At the DFT-r2SCAN level, the titanium vanadium nitride Ti3VN4 (P63/mmc) (non-spin-polarized) shows a shear modulus μ of 170 GPa and a Young's modulus (Y) of 429 GPa.